Simulation summary

With r2SCAN+rVV10, we obtain for wurtzite AlN co-doped with Ca (8.33% of cation sites) and Si (8.33% of cation sites) ((0001) film at -2% biaxial strain, one quasi-random Al40Ca4Si4N48 cell) an effective coordination number of N of 3.7 and an average bond distance of N to its bonded neighbors of 1.866 Å.

With optB88-vdW//rev-vdW-DF2, we obtain for the reaction SiClN(C(CH3)(NCH3))(CH3)* → Me-amd* + SiCl* on Si-terminated MnP-type RhSi(011) (axes b < a < c) (Me-amd: N,N'-dimethylacetamidinate) (remark: not checked against measurements) a reaction energy E_rxn, non-interacting separate adsorbates of 0.44 eV.

With LAK on r2SCAN geometries, we obtain for P-4m2 Si₃Ge with 2.5×10²⁰ B atoms/cm³ occupying 2.08% of the Ge positions (ordered alloy, periodic array of neutral dopants, at the undoped r2SCAN lattice, no spin-orbit coupling) (remark: not checked against measurements) a hole–dopant coupling strength (RMS matrix element × cell volume, Δk = 0.40 Å⁻¹, 0.08 eV from the VBM) of 62 eV Å³.

Calculations on the gas-phase dissociation SF2Cl⁺ → SF2⁺ + Cl with ωB97M-V//ωB97X-D3(BJ) (remark: not checked against measurements) yield a dissociation energy at 0 K of 3.00 eV.

Calculations on the reaction [C2H3O2]* + Hf(MeCp)2Me(OMe) → Me* + [C2H3O2]Hf(MeCp)2(OMe)* (Hf(MeCp)2Me(OMe) = methoxo(methyl)bis(methylcyclopentadienyl)hafnium) at a full inhibitor layer of acetic acid (bound by AcOH → C2H3O2* + ½ H2; 7.6 per nm²), less one molecule per cell, on Ru(0001) (clean surface) (1.57 nm² cell) with rev-vdW-DF2//r2SCAN+rVV10 (remark: not checked against measurements) yield an energy of the adsorbed products relative to the separated reactants of -0.86 eV.

With ωB97M-V//ωB97X-D3(BJ), we obtain for the gas-phase dissociative ionization e⁻ + Cu(OH) → Cu + OH⁺ + 2 e⁻ (remark: not checked against measurements) a thermodynamic threshold energy at 0 K of 16.12 eV.

Calculations on a metal with a share of the trapped electrons at an O vacancy holding one H (charge -1; with two electrons trapped on metals) in amorphous In-Ga oxide (In:Ga = 1:1) with LAK on r2SCAN geometries (remark: such values missed their lab check, which had only other elements; a learned potential made the glass; some sites may ionize in a larger cell; most sites are probably less stable than at charge +1) yield a mean absolute ¹¹⁵In NQCC (C_Q) for 13 sites occupied by In of 293 MHz, an unsigned quadrupolar coupling C_Q of the ¹¹⁵In nucleus, lowest value among 13 sites where the species is In of 133 MHz, a ¹¹⁵In C_Q magnitude (max. of 13 In sites) of 508 MHz, a 1σ width of the distribution of indium-115 quadrupolar coupling (C_Q) magnitudes over 13 In sites of 113 MHz, an unsigned ¹¹⁵In QCC (C_Q), avg. of the 4 sites with In–O CN of 4 of 270 MHz and an unsigned ¹¹⁵In QCC (C_Q), avg. of the 4 sites with In–O CN of 5 of 197 MHz.

Calculations on the reaction Si-O + HF → Si-F + H-O of one molecule with one Si-O bond in BPSG dielectric containing three boron and two phosphorus atoms per 14 silicon atoms (represented by Si₂₈B₆P₄O₇₅) (lowest found in a search over such bonds) with r2SCAN+rVV10 (remark: barely checked against measurements; the glass is a bond-switching model; probably about 0.2 eV too low, to judge by coupled cluster on molecules) yield an E(TS) − E(free molecule) − E(empty glass) of 0.47 eV.

With RPBE//rev-vdW-DF2, we obtain for the dissociation of adsorbed PH into adsorbed H and P on Al/Rh-terminated RhAl(110) an E_TS − E_IS, with the adsorbed reactant as initial state of 0.30 eV.

With DD-r2SCAN, we obtain for the (Li_Zn + Zn_Ga) complex in monoclinic InGaZnO₄ [P2/m] (with its cations ordered, in its lowest form at each charge) (remark: not checked against measurements) an Ω_rel for q = -1 with E_F at the valence-band maximum of 1.3 Å³ and a relaxation volume for q = -1, E_F at the CBM of -2.4 Å³.

With HISS, we obtain for the O-site N dopant in amorphous InGaZnO (In/Ga/Zn = 1/3/2) (at an O site originally bonded to Ga at 1.86 Å, Ga at 1.87 Å, Ga at 2.19 Å, In at 2.30 Å) (remark: a learned potential made the glass; not checked against measurements, and a related check on crystals missed; a single hole may be bound too weakly; one site in one model; includes a lasting rearrangement of the glass) a donor ionization energy (+/0) of 1.34 eV and a (+/0) donor level above the valence band of 2.34 eV.

With scalar-relativistic CCSD(T), we obtain for an isolated neutral B–La atom pair (lowest electronic state found, relative to the separate atoms) (remark: not checked against measurements) a potential energy of interaction with the atoms 0.45 Å apart of 808.9 eV, a potential energy of interaction with the atoms 0.6 Å apart of 348.5 eV, a potential energy of interaction with the atoms 0.7 Å apart of 212.3 eV, a potential energy of interaction with the atoms 0.8 Å apart of 135.4 eV, a potential energy of interaction with the atoms 0.9 Å apart of 87.97 eV and a potential energy of interaction with the atoms 1 Å apart of 56.53 eV.

Calculations on P42/nmc tetragonal HfO₂ containing 12.5% titanium on the metal sites (clamped to the polar phase's (001) plane at -2% biaxial strain, in its own lowest orientation, one quasi-random Hf28Ti4O64 cell) with r2SCAN+rVV10 (remark: the tetragonal cell is distorted, and is tetragonal only on average) yield an effective coordination number of Ti of 4.8, an average bond distance of Ti to its bonded neighbors of 1.906 Å, an effective coordination number of Hf of 6.4, an average bond distance of Hf to its bonded neighbors of 2.111 Å, an effective coordination number of O of 3.1 and an average bond distance of O to its bonded neighbors of 2.081 Å.

With r2SCAN ΔSCF, we obtain for an O atom (of a hydroxyl; neighbours In at 2.10 Å (which has 5 O), In at 2.15 Å (6 O); H at 0.979 Å; 0.98 Å from the defect) at interstitial H (charge -1; as a hydroxyl; nearest metals Ga at 2.5 Å, In at 2.6 Å, Ga at 2.7 Å, In at 2.7 Å and In at 3.5 Å) in amorphous In-Ga-O with In:Ga = 1:2 (remark: a learned potential made the glass; metals trap two of the electrons, and in HSE06 such forms are almost never as stable as charge +1; includes a lasting rearrangement of the glass; without the cell's charged background, about 0.2 eV higher per unit of positive charge) an O 1s chemical shift in binding energy, referenced to the average of all O sites in the defect-free film of 0.39 eV.

With DFT (PBEsol), we obtain for the band of the symmetric N-H stretch of NH2 bonded to Si (4 modes per cell) at the reacting site before the step N-H* + HfCl4 → N-HfCl3* + HCl on Si(100)-(2×1) surface made up of H–Si–Si–NH₂ dimers with all NH₂ groups on one side of the row (1.2 nm² cell) a harmonic band position averaged over modes with intensities as weights of 3390 1/cm.

Calculations on the electron-induced heterolytic cleavage SiOCl(OH) → SiO(OH)⁺ + Cl⁻ in the gas phase with ωB97M-V//ωB97X-D3(BJ) (remark: not checked against measurements) yield a thermodynamic threshold energy at 0 K of 10.04 eV.

Calculations on an O atom (bonded to 1 In and 3 Zn; 3.69 Å from the defect) at interstitial H (charge +1; as a hydroxyl; nearest metals Zn at 2.4 Å, Zn at 2.4 Å, Zn at 2.4 Å, In at 2.5 Å and In at 2.7 Å) in amorphous In-Zn-O with In:Zn = 1:3 with r2SCAN meta-GGA (remark: such values missed their lab check; a learned potential made the glass) yield an oxygen-17 quadrupolar coupling C_Q of 3.49 MHz and an asymmetry η_Q of the quadrupole coupling tensor of 0.34.

With r2SCAN ΔSCF on r2SCAN+rVV10 geometries, we obtain for a Ru atom (bonded to 10 C) of gaseous bis(ethylcyclopentadienyl)ruthenium (Ru(EtCp)2) (isolated molecule) (remark: its lab check passed, but lacked some of these elements; its calibration, in a metal, may not carry over; less sure for a transition metal in a compound) a Ru 3d5/2 binding energy (referenced to the vacuum level, calibrated to one measured line) of 285.48 eV.

Calculations on β-MoTe₂ (r2SCAN structure, axes b < a < c) with r2SCAN + spin-orbit coupling + Boltzmann transport with a constant mean free path (remark: not checked against measurements; without dispersion, so weakly bound layers or chains may lie too far apart; its Fermi surface is small, so slight doping could change this greatly) yield a transverse ordinary magnetoresistance Δρ/ρ_0 (three-axis mean, B × mean free path = 100 T·nm) of 4.3 %, a transverse ordinary magnetoresistance Δρ/ρ_0 (three-axis mean, B × mean free path = 1000 T·nm) of 160 %, an orbital contribution to the longitudinal magnetoresistance at Bλ = 100 T nm, averaged over x, y and z of 1.4 % and an orbital contribution to the longitudinal magnetoresistance at Bλ = 1000 T nm, averaged over x, y and z of 20 %.

With rev-vdW-DF2 on r2SCAN+rVV10 geometries, we obtain for single W atom on suspended pristine single-layer 1H-WSe₂, 2% biaxial tension applied (remark: the same calculation in r2SCAN+rVV10 missed its lab check; the top is a crossing of two electronic states) a transition-state energy for penetration relative to the free atom of -1.31 eV.

With CCSD(T)-corrected RPA+rSE//r2SCAN+rVV10, we obtain for SiMe3(OMe) adsorbed on amorphous Si3N4 with 4.3 NH2 and 4.3 NH per nm² (coverage 0.86 per nm², intact) (remark: not checked against measurements; the cluster correction is less sure than usual; one small patch, and a learned potential made the glass; the surface is metastable, as it has a lower form) an E_ads (negative for stable adsorption) of -0.56 eV.

Calculations on N_O in amorphous In-Zn oxide (In:Zn = 1:2) (at an O site originally bonded to Zn at 1.96 Å, In at 2.22 Å, In at 2.23 Å, In at 2.26 Å, Fermi level at the conduction band minimum, against ½N2 and ½O2) with HSE06 hybrid DFT (remark: a learned potential made the glass; not checked against measurements, and a related check on crystals missed; one site in one model) yield an E_form, charge state +1 of 5.69 eV and an E_form, charge state -1 of 3.95 eV.

With optB88-vdW//r2SCAN+rVV10, we obtain for the reaction O-H* + HfCl4 → O-HfCl3* + HCl at a full inhibitor layer of methanesulfonic acid (bound by MeSO3H + OH* → CH3SO3* + H2O; 3.4 per nm²) on a-SiO₂ (4.1 OH/nm²) (1.45 nm² cell) (remark: not checked against measurements; one patch of a glass that a learned potential made; the slab has a lower form) a TS energy relative to separated reactants of 0.37 eV, an activation barrier relative to the adsorbed state of 1.64 eV, an increase in TS energy caused by the inhibitor, relative to the uninhibited surface, each at its best site of 1.06 eV, an energy of the adsorbed products relative to the separated reactants of 0.31 eV and an overall energy change of reaction from isolated reactants to isolated products of -0.20 eV.

Calculations on the loss of one H atom from adsorbed CH₃CHCH₂ to the Rh(111) surface, leaving CH₂CHCH₂* and H*, at a CO precoverage of 9.9 per nm² (1.01 nm² cell) with rev-vdW-DF2 yield a d(C–H) at the transition state for the bond being cleaved of 1.47 Å, a ν_imag of the transition state (magnitude, slab frozen) of 599 1/cm, a net atomic Bader charges summed over the adsorbate in the transition state of 0.24 e and an E_ZPE(TS) − E_ZPE(IS) of -0.13 eV.